Computed values

crystal & space group & case & experiment & theory & remark & result \\
\hline
C$_{18}$H$_{10}$Cl$_2$N$_2$ & P2$_1$/c & - & - & DD-r2SCANH & - & calculated direct band gap 4.035 eV \\
PrAlH$_6$ & R-3m & - & - & PBEsol+SOC & - & net spin moment 0.24 Bohr magnetons per atom \\
Fe$_3$Al$_2$Si$_4$ & Cmcm & - & - & SG4 & - & density of states N(E) averaged over approximately E$_F$ ± 0.4 eV 0.315 states/eV per atom \\
stannite AZTS & - & pressure: 3 GPa & Ag2ZnSnS4 (pirquitasite, I-4) at ambient pressure: density = 4.822 g/cm³ (calculated from X-ray cell, X-ray diffraction); Ag2ZnSnS4 (pirquitasite, stannite type, I-42m) at ambient pressure: a = 5.786, c = 10.829 Å & HSE06 & - & unit-cell edge length a 5.413 Å; c 12.09 Å; crystal density 4.952 g/cm3; mean distance to the closest neighbouring atom 2.387 Å; shortest bond length from Sn to its first coordination sphere 2.392 Å; longest Sn bond length in the first coordination shell 2.392 Å \\
Au2Sn & Fm-3m & - & - & PET-OMat-S (machine-learned potential) & - & polycrystalline longitudinal elastic wave velocity v$_l$ 2.513 km/s; v$_t$ (polycrystal) 0.763 km/s; θ$_D$ from elastic constants 91.11 K \\
YNb$_2$Al$_4$ & I4/mmm & - & - & HSEsol & - & calculated bandgap energy 0.00 eV \\
ordered SnZn$_{0.5}$Cd$_{0.5}$Te$_2$ & P3m1 & +1% biaxial strain parallel to (0001) & - & r2SCAN+rVV10 & - & average volume per atom 35.2 A^3/atom \\
BaSrCdLaTe4 & P2/m & - & - & HSE06 & - & bulk modulus K 33 GPa \\
copper cadmium tin selenide & Ama2 & - & - & r²SCAN & - & density of states N(E) averaged over approximately E$_F$ ± 0.4 eV 0.327 states/eV per atom; energy relative to the ordered I-4 structure 67.86 meV per atom \\
C$_4$H$_{12}$I$_4$N$_2$ & P-1 & pressure: 8 GPa & - & r²SCAN & - & wavenumber of the lowest-lying optical phonon at the Brillouin zone centre (negative if imaginary) 56.23 cm^-1; average high-frequency dielectric constant 5.328; directionally averaged long-wavelength refractive index 2.308 \\
MgNiC$_2$O$_6$ & R-3 & - & - & GGA-PBEsol & - & E$_{form}$ -1.66 eV atom⁻¹ \\
Hf$_6$PtAl$_2$ & P-62m & uniaxial ε_[1-100] = +1.6%, ε$_⊥$ = 0 & - & MVS & - & optical reflectivity at a wavelength of 589 nm 48.37 %; refractive index at 589 nm 3.526; Im(ñ) at 589 nm 2.614; refractive index at 193 nm 1.641; Im(ñ) at 193 nm 1.907 \\
LiRuPb2O6 & R3 & - & - & LDA & doubtful: it includes the strain energy of another functional's geometry & E$_{form}$ -1.52 eV atom⁻¹ \\
Ru$_3$Ni$_2$Cu & P4mm & - & - & r²SCAN & - & density of states N(E) averaged over approximately E$_F$ ± 0.2 eV 1.182 states/eV per atom \\
Ti$_3$S$_2$Te$_4$ & P3m1 & - & - & r2SCAN+D3(BJ) & doubtful & c 19.29 Å \\
Cu$_4$CdAl & C2/m & using the Cu$_4$ZnAl cell parameters & - & GGA-PBEsol & - & mean distance to the closest neighbouring atom 2.503 Å; average of the 12 shortest interatomic distances from the Cd site 2.610 Å \\
Sn2HfCl8 & C2/m & - & - & vdW-DF2 & - & harmonic mean of the directional hole effective masses 1.425 mₑ \\
PdPtBi$_2$O$_8$ & P2/m & - & - & GGA-PBEsol & - & average volume per atom 12.8 A^3/atom \\
Ir$_8$Ni & I4/mmm & -0.75% axial strain in the [100] direction & - & r2SCAN+rVV10 & - & calculated bandgap energy 0.00 eV \\
Ta$_2$Co$_3$Cu & R-3m & - & - & GGA-PBEsol & without LO-TO splitting & highest phonon wavenumber at q = 0 (without LO–TO splitting) 397 cm^-1 \\
SrRuFeO$_6$ & P-31c & -1.5% biaxial strain parallel to (0001) & - & r²SCAN & doubtful: two programs disagree under PBEsol & E(ε) − E(0) 4.695 meV per atom \\
Nb$_8$Re & I4/mmm & pressure: 8 GPa & - & GAM & - & average volume per atom 17.0 A^3/atom \\
MgAg2SiS2Se2 & C2 & - & - & MS0 & - & E$_{form}$ -0.60 eV atom⁻¹ \\
ordered Mg$_{0.5}$Zn$_{0.5}$Se & I-42d & - & - & r²SCAN & - & harmonic mean of the directional hole effective masses 0.419 mₑ \\